DFT results

LDA predicts that trigonal vanadium diiodide [P-3m1] has a V/N of 29.9 Å³ per atom.
PBE predicts that rhombohedral B<sub>2</sub>NP [R3m] (50% unlike-species pairs, Pm ordering) has a V/N of 8.9 Å³ per atom.
PBE+D3(BJ) predicts that trigonal TaSn<sub>2</sub>Se<sub>6</sub> [P-3m1] ((0001)-plane biaxial strain: +3%) has a V/N of 25.0 Å³ per atom.
PBEsol predicts that YLu3Ni4Sb4 [P-43m] (at 3 GPa) has a V/N of 19.4 Å³ per atom.